Crystal & Space group & Case & Theory & Remark & Result \\
\hline
YbB12 & Fm-3m & (001)-oriented surface, film thickness 7.5 Å & r2SCAN+SOC & doubtful: it includes the strain energy of another functional's geometry & surface energy per unit area 3.9 J/m² \\
Ge2SnF8 & C2/m & H substituting for F (site 3 of 3), 1 in 24 & r2SCAN+rVV10 & - & energy of substitution 3.3 eV \\
Zn3Hg2Se5 & Cm & - & HSE06 hybrid DFT & - & lattice constant a 7.221 Å; lattice constant b 20.78 Å; unit-cell edge length c 4.148 Å \\
Au3Ag12Cu & P4/mmm & Hg substituting for Au (site 1 of 2), 1 in 6 & HSE06 hybrid DFT & - & energy of substitution 0.0 eV \\